Simulation summary

AsP2Sb3 (space group Cm) by r2SCAN+D4 (remark: doubtful: it includes the strain energy of another functional's geometry) → energy of mixing from AsP5 and AsSb5 in the Cm structure 36.05 meV/atom